First-principles data

r²SCAN gives the (001) facet of euclase (BeAlSiO4(OH)) (terminated by H over a half-occupied layer of O, BeO (out of BeSiO2), a half-occupied layer of Al, SiO (out of BeSiO2), a half-occupied layer of O, O and H, from the bulk band edges) an IP of 6.93 eV.
HSE gives the La2CrO6(20-1) surface [C2/c, #15] (terminated by 2 O over O, from the bulk band edges) an IP of 7.30 eV.
HSE predicts that the Zn3Mn3O8(001) surface [C2/m, #12] (terminated by Zn over O, from the bulk band edges) has an IP of 6.55 eV.
HSE predicts that the (021) surface of CoPdPt2O6 [Cmmm] (ending in 2 O over O, from the bulk band edges) has an IP of 6.76 eV.
r2SCAN+rVV10 gives the (101) surface of Bi3O2Se3 [I4/mmm] (ending in Bi over O, Se and Bi, from the bulk band edges) an IP of 4.55 eV.
HSE predicts that the NaAlSi2O6 jadeite(110) surface (terminated by O over AlO, from the bulk band edges) has an IP of 8.72 eV.
HSE predicts that the Mg6HfS8(210) surface [Fm-3m, #225] (terminated by HfS2 (out of Mg2HfS4) over Mg4S4, from the bulk band edges) has an IP of 6.42 eV.
r2SCAN+rVV10 predicts that the SbSiTe3(0001) surface [R-3, #148] (terminated by 3 Te over Si, from the bulk band edges) has an IP of 4.72 eV.
r²SCAN predicts that the yttrium selenide fluoride(10-1) surface [P2_1/m, #11] (terminated by Se over Y (out of YSe) and Se, from the bulk band edges) has an IP of 6.23 eV.
r²SCAN gives the chalcopyrite copper aluminium diselenide(101) surface (terminated by Cu over Se and Cu, from the bulk band edges) an IP of 5.16 eV.
HSE gives the SrV(AsO4)2(001) surface [C2/m, #12] (terminated by a half-occupied layer of Sr over O, from the bulk band edges) an IP of 5.75 eV.
r²SCAN gives the (0001) surface of MgInGaF6 [P312] (ending in half a plane of In over 3 F, from the bulk band edges) an IP of 6.22 eV.
r²SCAN gives the (201) facet of Ag2CrO2(PO4) [C2/m, #12] (terminated by Ag2O over 3 O, from the bulk band edges) an IP of 6.21 eV.
r²SCAN gives the (10-17) surface of Mg2SeS [R-3m] (ending in half a plane of Se over Mg, from the bulk band edges) an IP of 5.70 eV.
HSE predicts that the (010) facet of Ag3(NO3)2(N3) [Cmc2_1, #36] (terminated by N over NO4, from the bulk band edges) has an IP of 6.69 eV.
r2SCAN+rVV10 gives the BaSnS3(001) surface [Pnma, #62] (terminated by a half-occupied layer of S over Sn, S, Ba, S, S, Ba, S, Sn and 2 S, from the bulk band edges) an IP of 6.29 eV.